Simulation summary

transition-state theory on rev-vdW-DF2//r²SCAN+rVV10 predicts that RuO4 adsorbed on a full inhibitor layer of 1,3-dimethylimidazol-2-ylidene (bound by IMe + H* → C5H9N2*; 0.7 per nm²) on methylated amorphous SiO$_2$ as a model for SiOCH, with 2.8 Si–CH$_3$ nm⁻² and 1.4 OH nm⁻² (1.45 nm² supercell, gas pressure 10 Pa) (remark: not checked against measurements; one patch of a glass that a learned potential made; the slab may have a lower form; with estimated vibrations) has a log₁₀ of the equilibrium fractional surface coverage of the undissociated molecule at 250 °C, reactions excluded of -8.9.
transition-state theory on HSE06-D3(BJ)//r²SCAN+rVV10 predicts that RuO4 adsorbed on a full inhibitor layer of trichloro(propyl)silane (bound by Si(nPr)Cl3 + H* → SiC3H7Cl2* + HCl; 2.6 per nm²), less one molecule per cell, on amorphous Si$_3$N$_4$, surface groups: 4.3 NH$_2$/nm² + 4.3 NH/nm² (1.16 nm² supercell, gas pressure 10 Pa) (remark: not checked against measurements; one patch of a glass that a learned potential made; the slab has a lower form; with estimated vibrations) has a log₁₀ of the equilibrium fractional surface coverage of the undissociated molecule at 250 °C, reactions excluded of -7.5.
transition-state theory on r²SCAN+rVV10 gives bis(ethylcyclopentadienyl)ruthenium adsorbed on a full inhibitor layer of acetylacetone (enol) (bound by Hacac → C5H7O2* + ½ H2; 2.7 per nm²) on clean W(110) surface (1.48 nm² supercell, gas pressure 10 Pa) (remark: not checked against measurements; with estimated vibrations) a log₁₀ of the equilibrium fractional surface coverage of the undissociated molecule at 250 °C, reactions excluded of -7.6.